DFT results

We ran Boltzmann equation in PET-MAD, on a structure that the potential relaxed and DFT didn't on Ag2MgSnTe4 (No. 82) (temperature: 300) and found that its mean lattice thermal conductivity at 300 K by the Boltzmann equation in a learned potential is 1.32 W/(m K), its lattice thermal conductivity in its best direction at 300 K by the Boltzmann equation in a learned potential is 1.34 W/(m K), its lattice thermal conductivity in its worst direction at 300 K by the Boltzmann equation in a learned potential is 1.28 W/(m K), its ratio of the best direction's lattice thermal conductivity to the worst's at 300 K by the Boltzmann equation in a learned potential is 1.05, its mean lattice thermal conductivity with one isotope of each element at 300 K by the Boltzmann equation in a learned potential is 1.33 W/(m K) and its mean width of the phonons, as a share of their frequency, at 300 K by the Boltzmann equation in a learned potential is 3.84 %. We ran Boltzmann equation in r²SCAN+rVV10 on Tl3InTe4 (No. 121) (temperature: 300) and found that its mean lattice thermal conductivity at 300 K by the Boltzmann equation in r2SCAN is 0.39 W/(m K), its lattice thermal conductivity in its worst direction at 300 K by the Boltzmann equation in r2SCAN is 0.26 W/(m K), its ratio of the best direction's lattice thermal conductivity to the worst's at 300 K by the Boltzmann equation in r2SCAN is 2.42, its mean width of the phonons, as a share of their frequency, at 300 K by the Boltzmann equation in r2SCAN is 6.66 % and its share of the lattice thermal conductivity that is tunnelling between modes at 300 K by the Boltzmann equation in r2SCAN is 17.79 %. We ran HSE06 on Cs2NaInSb2 (No. 72) and found that its calculated band gap is 1.29 eV. We ran r²SCAN+U on NbV3O10 (No. 85) and found that its formation energy is -2.47 eV/atom.